First-principles data

[r²SCAN+U] InNi₁₅Si₈O₃₂ (space group Cm): theoretical density = 5.40 g/cm³, energy relative to competing phases = 51 meV/atom